Simulation summary

Ga(001)/cubic ZnS(110) was studied in r2SCAN+rVV10, where its minimum distance across the interface d_min equals 2.37 angstrom and its interface dipole (ID) equals -0.653 eV.
PdTe2(0001)/MgI2(0001) was studied in r2SCAN+rVV10, where its minimum distance across the interface d_min equals 4.07 angstrom and its interface dipole (ID) equals 0.387 eV.
Within r2SCAN+rVV10, TiN(100)/Lu2SiO5(20-1) is found to have a minimum distance across the interface d_min of 1.99 angstrom and an interface dipole (ID) of -0.0196 eV.
Within r2SCAN+rVV10, TaO2(100)/CaO(100) is found to have a minimum distance across the interface d_min of 2.46 angstrom and an interface dipole (ID) of 0.343 eV.
Within r2SCAN+rVV10, HoTe(100)/BaSnO3(100) is found to have a minimum distance across the interface d_min of 2.28 angstrom and an interface dipole (ID) of -1.17 eV.
Within r2SCAN+rVV10, Ti(0001)/CaWO4(101) is found to have a minimum distance across the interface d_min of 1.95 angstrom and an interface dipole (ID) of 2.81 eV.
Ti(10-11)/BaO(100) was studied in r2SCAN+rVV10, where its minimum distance across the interface d_min equals 1.89 angstrom and its interface dipole (ID) equals 3.15 eV.
In(101)/HfSiO4(100) was studied in r2SCAN+rVV10, where its minimum distance across the interface d_min equals 2.37 angstrom and its interface dipole (ID) equals -0.200 eV.
Within r2SCAN+rVV10, ScB12(100)/RbI(100) is found to have a minimum distance across the interface d_min of 3.16 angstrom and an interface dipole (ID) of 1.27 eV.